1. Ni₄CaGe in #65: r2SCAN CIELAB lightness L* 82, redness (a*) 0.00, CIE 1976 b* coordinate 6, CIELAB chroma 6
2. Ca3AuO in Pm-3m: r2SCAN CIELAB lightness L* 53, redness (a*) 48, CIE 1976 b* coordinate 8, CIELAB chroma 49
3. Tl₂EuSr in #123: r2SCAN CIELAB lightness L* 82, redness (a*) 1, CIE 1976 b* coordinate -2, CIELAB chroma 2
4. Ga₃Pd₂Mg₃ in #63: r2SCAN CIELAB lightness L* 87, redness (a*) -1, CIE 1976 b* coordinate 10, CIELAB chroma 10
5. Cu₂Ba₂SbAs in #187: r²SCAN+rVV10 CIELAB lightness L* 71, redness (a*) -3, CIE 1976 b* coordinate 7, CIELAB chroma 8
6. Ag5Te3 in I4/mcm: r²SCAN+rVV10 CIELAB lightness L* 71, redness (a*) -1, CIE 1976 b* coordinate -1, CIELAB chroma 1
7. Ti in P6/mmm: r2SCAN CIELAB lightness L* 81, redness (a*) -1, CIE 1976 b* coordinate 3, CIELAB chroma 3
8. SrCuAuP in P4/nmm: r2SCAN CIELAB lightness L* 68, redness (a*) 9, CIE 1976 b* coordinate 11, CIELAB chroma 14
9. CuPdY in #63: r2SCAN CIELAB lightness L* 76, redness (a*) 5, CIE 1976 b* coordinate 3, CIELAB chroma 6
10. Au₅Ca₆Ge in #65: r2SCAN CIELAB lightness L* 83, redness (a*) 3, CIE 1976 b* coordinate 19, CIELAB chroma 19
11. Y3RhIr2Ga2Sn in Amm2: r2SCAN CIELAB lightness L* 74, redness (a*) 0.00, CIE 1976 b* coordinate -7, CIELAB chroma 7
12. Al₁₃Co₄ in #12: r2SCAN CIELAB lightness L* 77, redness (a*) -1, CIE 1976 b* coordinate 0.00, CIELAB chroma 1
13. MgHfRhPt in F-43m: r2SCAN CIELAB lightness L* 67, redness (a*) 11, CIE 1976 b* coordinate 0.00, CIELAB chroma 11
14. AuPd₂Ba₅ in #140: r2SCAN CIELAB lightness L* 79, redness (a*) -2, CIE 1976 b* coordinate 16, CIELAB chroma 16
15. Ni₅ScAs in #123: r2SCAN CIELAB lightness L* 81, redness (a*) 3, CIE 1976 b* coordinate 6, CIELAB chroma 7
16. Ga₂PtPdSr in #129: r2SCAN CIELAB lightness L* 85, redness (a*) -1, CIE 1976 b* coordinate 9, CIELAB chroma 9
17. Al₂Ir in #63: r2SCAN CIELAB lightness L* 70, redness (a*) 1, CIE 1976 b* coordinate 3, CIELAB chroma 3
18. V6IrAs in Pm-3: r2SCAN CIELAB lightness L* 84, redness (a*) 0.00, CIE 1976 b* coordinate 2, CIELAB chroma 2
19. La3InC in Pm-3m: r2SCAN CIELAB lightness L* 76, redness (a*) 3, CIE 1976 b* coordinate 5, CIELAB chroma 6
20. TiWRh6 in P4/mmm: r2SCAN CIELAB lightness L* 85, redness (a*) 2, CIE 1976 b* coordinate -4, CIELAB chroma 4
21. WRh2Pt in Ama2: r2SCAN CIELAB lightness L* 83, redness (a*) 1, CIE 1976 b* coordinate -3, CIELAB chroma 3
22. Cu₂Rh₂La₃Si₄ in #71: r2SCAN CIELAB lightness L* 74, redness (a*) 3, CIE 1976 b* coordinate 3, CIELAB chroma 4
23. NbTiMg₂N₄ in #10: r2SCAN CIELAB lightness L* 60, redness (a*) -3, CIE 1976 b* coordinate -12, CIELAB chroma 12
24. Sc₆As₂Te₃S in #12: r2SCAN CIELAB lightness L* 63, redness (a*) 4, CIE 1976 b* coordinate 3, CIELAB chroma 4
25. quaternary Heusler CoFeVSi: r2SCAN CIELAB lightness L* 83, redness (a*) -3, CIE 1976 b* coordinate -2, CIELAB chroma 4
26. SrY2Si6 in P6/mmm: r2SCAN CIELAB lightness L* 86, redness (a*) 0.00, CIE 1976 b* coordinate 6, CIELAB chroma 6
27. Ta₂Se₂S in #11: r2SCAN CIELAB lightness L* 67, redness (a*) -1, CIE 1976 b* coordinate 0.00, CIELAB chroma 1
28. IrCo₄Ti in #216: r2SCAN CIELAB lightness L* 80, redness (a*) 4, CIE 1976 b* coordinate 1, CIELAB chroma 4
29. Tl₃Er₅ in #193: r2SCAN CIELAB lightness L* 78, redness (a*) -4, CIE 1976 b* coordinate 9, CIELAB chroma 10
30. Cu₉LaSr₂ in #166: r2SCAN CIELAB lightness L* 80, redness (a*) 2, CIE 1976 b* coordinate 5, CIELAB chroma 6
31. Cu₃Ni₄Si in #139: r2SCAN CIELAB lightness L* 82, redness (a*) 0.00, CIE 1976 b* coordinate 6, CIELAB chroma 6
32. Ga₂InMg₉ in #123: r2SCAN CIELAB lightness L* 92, redness (a*) 2, CIE 1976 b* coordinate 0.00, CIELAB chroma 2